First-principles data

compound, method, remark, adsorption energy relative to the gas-phase atom after incorporation into or restructuring of the surface [eV]
a single Ir adatom at a close-packed step of Ni(100), RPBE, "the same calculation in r2SCAN+rVV10 missed its lab check on metal adatoms; one such structure, met by chance", -5.901
lone Ta ad-atom on Pt(100), r2SCAN+rVV10, "this method missed its lab check on metal adatoms; one such structure, met by chance", -10.732
single Ru atom adsorbed on the H-passivated Si(100)-2×1 surface with one H per dimer atom, r2SCAN+rVV10, "this method missed its lab check on metal adatoms; functionals disagree on its spin; one such structure, met by chance", -5.006